First-principles data

| Crystal | Symmetry | Case | Theory | Result |
|---|---|---|---|---|
| tetragonal perovskite KNbO3 | - | - | HSE06 | calculated Eg 2.91 eV |
| Fe3Co4Ni5 | P2/m | neutral point defect Va_Ni (site 1 of 3), periodic cell with 24 atoms | HSE06 | DOS within ~0.4 eV of EF 0.319 states/eV per atom; near-EF spin polarization -36.69 %; M_tot per cell 39.33 μB; maximum local spin moment 3.336 μB |